Computed values

Compound	System	Theory	Remark	Result
In-Ga-O in the amorphous phase (In:Ga at. ratio 3:1)	O atom (bonded to 3 In and 1 Ga; 2.91 Å from the defect) (the higher in coupling of 2 such) at an O vacancy holding one H (charge +1; as H on metal; the missing O was bonded to 4 In; nearest metals In at 2.2 Å, In at 2.4 Å, In at 2.6 Å, In at 2.7 Å and Ga at 2.9 Å)	r²SCAN	such values missed their lab check; a learned potential made the glass	quadrupole coupling C_Q of ¹⁷O 2.92 MHz; field-gradient asymmetry η 0.68
In-Zn-O in the amorphous phase (In:Zn at. ratio 2:1)	O atom (bonded to 2 In and 2 Zn; 3.24 Å from the defect) at interstitial H (charge -1; as H on metal; nearest metals Zn at 1.6 Å, Zn at 2.2 Å, Zn at 2.7 Å, In at 2.8 Å and Zn at 3.0 Å)	HSE06 on r2SCAN geometries	such values missed their lab check; a learned potential made the glass; usually not the lowest form at this charge; includes a lasting rearrangement of the glass	quadrupole coupling C_Q of ¹⁷O -3.22 MHz